Simulation summary

Formula  System  Functional  Remark  Result
gaseous AlH(nPr)  name: hydrido(propyl)aluminium  ωB97M-V without VV10//ωB97X-D3(BJ)  -  dipole moment 0.91 D
gaseous Rh(cyclo[CH2CH2CHCHCH2CHCHCH])Cp  -  ωB97X-D3(BJ)  -  dipole moment 0.30 D
gaseous [BCl2(SH)]2  -  PBE0-D3(BJ)  -  dipole moment 2.21 D; HOMO energy -8.62 eV; calculated HOMO-LUMO gap 7.32 eV; zero-point energy 92.1 kJ/mol; standard entropy at 298 K 418 J/(mol K); harmonic wavenumber of the strongest infrared band 700 cm-1
gaseous VCl4  -  ωB97X-D3(BJ)  -  dipole moment 0.00 D
gaseous AlMe2(OEt)  name: ethoxodimethylaluminium  ωB97M-V without VV10//ωB97X-D3(BJ)  -  dipole moment 0.94 D
gaseous AlMe(OEt)  name: ethoxo(methyl)aluminium  ωB97M-V without VV10//ωB97X-D3(BJ)  -  dipole moment 0.57 D
gaseous Ta(NtBu)H3  -  PBE0-D3(BJ)  -  dipole moment 0.28 D; HOMO energy -7.74 eV; calculated HOMO-LUMO gap 5.94 eV; zero-point energy 383.9 kJ/mol; standard entropy at 298 K 390 J/(mol K); harmonic wavenumber of the strongest infrared band 1825 cm-1
gaseous IrCp(CO)(N2)  -  PBE0-D3(BJ)  -  dipole moment 3.47 D; HOMO energy -5.66 eV; calculated HOMO-LUMO gap 4.90 eV; zero-point energy 267.0 kJ/mol; standard entropy at 298 K 413 J/(mol K); harmonic wavenumber of the strongest infrared band 2087 cm-1
gaseous RhH2(hfac)(CO)2  hfac: hexafluoroacetylacetonate  ωB97X-D3(BJ)  -  dipole moment 2.70 D
magnesium–bromine neutral-atom pair in isolation  lowest-energy state found, μ > 0 for Br(δ+) polarity  scalar-relativistic r²SCAN  the basis may hold a barely bound electron too tightly  dipole moment (0.6 Å apart) 1.55 D
gaseous Ti(NMe2)3(dmae)  dmae: 2-dimethylaminoethoxo  PBE0-D3(BJ)  -  dipole moment 2.80 D; HOMO energy -5.32 eV; calculated HOMO-LUMO gap 4.80 eV; zero-point energy 1024.6 kJ/mol; standard entropy at 298 K 648 J/(mol K); harmonic wavenumber of the strongest infrared band 2957 cm-1
hydrogen–indium neutral-atom pair in isolation  lowest-energy state found, μ > 0 for In(δ+) polarity  scalar-relativistic r²SCAN  -  dipole moment (0.25 Å apart) -0.02 D; dipole moment (0.3 Å apart) -0.01 D; dipole moment (0.35 Å apart) -0.01 D; dipole moment (0.4 Å apart) -0.01 D; dipole moment (0.45 Å apart) -0.04 D; dipole moment (0.5 Å apart) -0.08 D
gaseous MoH(CH2CHCH2)(CH3O)Cp(CO)  -  ωB97X-D3(BJ)  -  dipole moment 2.93 D
gaseous PtOBr2  name: dibromooxoplatinum  ωB97M-V without VV10//ωB97X-D3(BJ)  a ground state's spin is unsure  dipole moment 0.31 D
an isolated pair of neutral Cl and W atoms  lowest electronic state found, positive if the W end is positive  scalar-relativistic r²SCAN  -  dipole moment (1.3 Å apart) -0.07 D; dipole moment (1.4 Å apart) 0.12 D; dipole moment (1.5 Å apart) 0.23 D; dipole moment (1.6 Å apart) 0.23 D; dipole moment (1.8 Å apart) 0.81 D; dipole moment (2 Å apart) 1.59 D
gaseous MgCp(NHMe)  name: (cyclopentadienyl)(methylamido)magnesium  ωB97M-V without VV10//ωB97X-D3(BJ)  -  dipole moment 0.92 D
gaseous [Mo(OEt)5]2  -  PBE0-D3(BJ)  a ground state's spin is unsure  dipole moment 0.05 D; HOMO energy -5.51 eV; calculated HOMO-LUMO gap 3.44 eV; zero-point energy 1857.5 kJ/mol; standard entropy at 298 K 1092 J/(mol K); harmonic wavenumber of the strongest infrared band 1148 cm-1
gaseous AlBr3  -  PBE0-D3(BJ)  -  dipole moment 0.01 D; HOMO energy -8.61 eV; calculated HOMO-LUMO gap 6.89 eV; zero-point energy 9.5 kJ/mol; standard entropy at 298 K 345 J/(mol K)
gaseous MoO(OSiH2OSiH2F)F3  -  ωB97X-D3(BJ)  -  dipole moment 3.47 D
gaseous MoH(cyclo[CH2CHCHCHCHCHCH])(OSiF(OSiH3)2)(CO)2  -  ωB97X-D3(BJ)  a species has a lower, rearranged form  dipole moment 5.06 D
gaseous MoH(NHSi(OSiH3)3)(CO)5  -  ωB97X-D3(BJ)  -  dipole moment 1.89 D
an isolated pair of neutral Br and La atoms  lowest electronic state found, positive if the La end is positive  scalar-relativistic r²SCAN  -  dipole moment (1.3 Å apart) 2.61 D; dipole moment (1.4 Å apart) -0.58 D; dipole moment (1.5 Å apart) -1.75 D; dipole moment (1.6 Å apart) -0.82 D; dipole moment (1.8 Å apart) 0.68 D; dipole moment (2 Å apart) 1.56 D
gaseous Si(tBu)Cl2  name: (tert-butyl)dichlorosilicon  ωB97M-V without VV10//ωB97X-D3(BJ)  -  dipole moment 2.27 D
gaseous RuO2Cl2  name: dichlorodioxoruthenium  ωB97M-V without VV10//ωB97X-D3(BJ)  -  dipole moment 0.82 D
chlorine–lead neutral-atom pair in isolation  lowest-energy state found, μ > 0 for Pb(δ+) polarity  scalar-relativistic r²SCAN  -  dipole moment (0.7 Å apart) -0.78 D; dipole moment (0.8 Å apart) 0.23 D; dipole moment (0.9 Å apart) 0.09 D; dipole moment (1 Å apart) -0.44 D; dipole moment (1.1 Å apart) -1.07 D; dipole moment (1.2 Å apart) -1.63 D
gaseous SeMePh  -  PBE0-D3(BJ)  -  dipole moment 1.19 D; HOMO energy -5.90 eV; calculated HOMO-LUMO gap 5.54 eV; zero-point energy 337.3 kJ/mol; standard entropy at 298 K 372 J/(mol K); harmonic wavenumber of the strongest infrared band 753 cm-1
gaseous Ir2(C3H3N2)2(CO)4 (C3H3N2 has SMILES c1cn[n-]c1)  from the crystal with space group Pnma, 4 formula units per primitive cell, hypothetical packing copied from the Rh analogue  rev-vdW-DF2  -  dipole moment 3.87 D; mean Ir-C bond length 1.863 Å; mean Ir-N bond length 2.077 Å
scandium–tantalum neutral-atom pair in isolation  lowest-energy state found, μ > 0 for Ta(δ+) polarity  scalar-relativistic r²SCAN  -  dipole moment (0.7 Å apart) 0.09 D; dipole moment (0.8 Å apart) 0.47 D; dipole moment (0.9 Å apart) -0.40 D; dipole moment (1 Å apart) 0.06 D; dipole moment (1.1 Å apart) 0.18 D; dipole moment (1.2 Å apart) -0.11 D
gaseous SnCl2  from the crystal with space group Pnma, 4 formula units per primitive cell  rev-vdW-DF2  -  dipole moment 3.26 D; lowest harmonic wavenumber 112 cm-1
gaseous MoClBr3  name: tribromochloromolybdenum  ωB97M-V without VV10//ωB97X-D3(BJ)  -  dipole moment 0.10 D
gaseous InHI  name: hydridoiodoindium  ωB97M-V without VV10//ωB97X-D3(BJ)  -  dipole moment 2.23 D
technetium–lanthanum neutral-atom pair in isolation  lowest-energy state found, μ > 0 for La(δ+) polarity  scalar-relativistic r²SCAN  -  dipole moment (0.35 Å apart) -4.56 D; dipole moment (0.4 Å apart) -4.65 D; dipole moment (0.45 Å apart) -3.75 D; dipole moment (0.5 Å apart) -2.38 D; dipole moment (0.6 Å apart) -1.91 D; dipole moment (0.7 Å apart) -0.28 D